bcc Mo(110) / Ti-terminated Mn5Si3-type Ti5Si3(10-10) junction, lower crystal first, 11:2 ratio of surface cells, max. strain 1.1%, 8° between close-packed directions of adjacent crystals / PBEsol (remark: the same calculation in r2SCAN missed its lab check; an idealized interface) / work of adhesion between bottom Mo and top Ti5Si3 4.48 J/m²
Rh_6/α-Al2O3(0001) (clean surface), prior to any reaction with the substrate / r2SCAN+rVV10 (remark: this method missed its lab check; the flat form isn't level) / energy of the heaped or upright form less the flat-lying form 0.35 eV